a-InGaZnO4 model prepared by cooling at 270 K/ps, Ga atom (bonded to 5 O; 3.39 Å from the defect) at interstitial H (charge -1; as H on metal; nearest metals Ga at 1.6 Å, Zn at 2.3 Å, Zn at 2.5 Å, In at 3.1 Å and Ga at 3.1 Å) by HSE06 on r2SCAN geometries (remark: such values missed their lab check; a learned potential made the glass; usually not the lowest form at this charge) → gallium-71 quadrupolar coupling C_Q -17.6 MHz